a layer of atomic F on the Rh(111) surface, 5.3 F atoms/nm² by r2SCAN+rVV10 on rescaled rev-vdW-DF2 geometries (remark: the same calculation in rev-vdW-DF2 missed its lab check on pure metals; the slab may have a lower magnetic state) -> mean adsorption energy per F atom, F taken from gaseous HF minus ½ H$_2$, negative if exothermic -0.09 eV
atomic F overlayer on RuAl(110) with mixed Al/Ru termination, F at a coverage of 5.3 × 10¹⁸ atoms m⁻² by r2SCAN+rVV10 on rescaled rev-vdW-DF2 geometries (remark: the same calculation in rev-vdW-DF2 missed its lab check on pure metals; the slab may have a lower magnetic state) -> mean adsorption energy per F atom, F taken from gaseous HF minus ½ H$_2$, negative if exothermic -1.12 eV
atomic F adlayer on the Si-terminated IrSi(011) surface, b<a<c, F areal density 5.1 nm⁻² by rev-vdW-DF2 (remark: this method missed its lab check on pure metals) -> mean adsorption energy per F atom, F taken from gaseous HF minus ½ H$_2$, negative if exothermic -1.57 eV
layer of atomic F on the Ni-terminated δ-Ni2Si(100) surface, b<a<c, F areal density 5.7 nm⁻² by r2SCAN+rVV10 on rescaled rev-vdW-DF2 geometries (remark: the same calculation in rev-vdW-DF2 missed its lab check on pure metals; the clean slab may be magnetic) -> mean adsorption energy per F atom, F taken from gaseous HF minus ½ H$_2$, negative if exothermic -0.87 eV
a layer of atomic F on the Mo(111) surface, 9.7 F atoms/nm² by RPBE on rescaled rev-vdW-DF2 geometries (remark: the same calculation in rev-vdW-DF2 missed its lab check on pure metals) -> mean adsorption energy per F atom, F taken from gaseous HF minus ½ H$_2$, negative if exothermic -1.14 eV